DFT results

formula  method  E_f (5 nm NP, from slabs relaxed by MLIP, not DFT) [eV atom⁻¹]
ullmannite-type PdSbS  r2SCAN+rVV10, with faces that a learned potential relaxed and DFT didn't  -0.327